Computed values

- RuCoY2 (Fm-3m, cubic): r2SCAN bulk elastic modulus 94 GPa
- Ga5CoSm (P4/mmm, tetragonal): r2SCAN shear modulus G 61 GPa, modulus of elasticity in tension 151 GPa
- Sc6Ni16Ge7 (Fm-3m): r2SCAN ΔH_f -0.60 eV atom⁻¹
- Zn2Mn6BN (Fm-3m, cubic): r2SCAN largest local moment 3.18 μ_B, μ_0M_s 0.00 T, abs(P(E_F)) 0.00 %, energy of the lowest non-ferromagnetic order relative to the ferromagnetic state -73 meV per magnetic atom
- BaZn3Se4 (P3121): r2SCAN+rVV10 density ρ 5.29 g/cc, energy above the lowest-energy combination of other phases 44 meV per atom, E_coh 3.44 eV atom⁻¹
- InAlF6 (R-3): r2SCAN+rVV10 net magnetization 0.00 μ_B/atom
- V3Ca3Sr2O13 (P-1, triclinic): r2SCAN+U density ρ 3.68 g/cc, energy above the lowest-energy combination of other phases 6 meV per atom
- AlHf2 (P6_3/mmc, hexagonal): r2SCAN net magnetization 0.00 μ_B/atom
- Sr2Pt2Al (Immm): PBEsol shear modulus G 33 GPa, modulus of elasticity in tension 86 GPa
- K2Ni2Si2O7 (P-31m), (20-21) surface: r2SCAN+U surface energy per unit area 0.75 J/m2
- Ni4Ir3Al4Si4 (P-43m): r2SCAN ΔH_f -0.55 eV atom⁻¹
- FeKGe3O8 (P-1, triclinic): r2SCAN+U calculated E_g (direct) 3.68 eV, calculated band gap including spin-orbit coupling 3.67 eV
- IrTaSi (Pnma, orthorhombic): r2SCAN density ρ 15.14 g/cc, energy above the lowest-energy combination of other phases -172 meV per atom, E_coh 7.46 eV atom⁻¹, electronic density of states at the Fermi level N(E_F) 0.17 per eV per atom
- PbPd5RhMg5 (I-4m2, tetragonal): r2SCAN shear modulus G 39 GPa, modulus of elasticity in tension 104 GPa
- Ta2C (R-3m, rhombohedral): r2SCAN ΔH_f -0.58 eV atom⁻¹; vs experiment: Ta2C (P-3m1): formation enthalpy -51 kcal/mol (298 K)
- Rh2TiScSbTe(113) surface (P-4m2, tetragonal): r2SCAN surface energy per unit area 1.42 J/m2
- stillwellite-type BaBAsO5: HSE06 calculated VBM–CBM gap 5.81 eV
- ThNiRhAl2 (P4/nmm): LDA atomic volume 16.8 Å³/atom
- Cu3Rh4V(201) surface (C2/m, monoclinic): r2SCAN electron work function 4.57 eV
- PdInSn (Cmce), (110) surface: r2SCAN surface energy per unit area 0.87 J/m2
- SnSrAs2 (C2/c, monoclinic): r2SCANh ΔH_f -0.72 eV atom⁻¹
- Pd2Ni (P-3m1, trigonal): r2SCAN bulk elastic modulus 179 GPa
- Mo6Ti9N14 (P6_3/mcm, hexagonal), neutral point defect v(N), μ_N at the N-rich limit: r2SCAN ΔE_f 1.51 eV
- Mo3Ca2O8 (P-1, triclinic): r2SCAN+U+rVV10 shear modulus G 48 GPa, modulus of elasticity in tension 129 GPa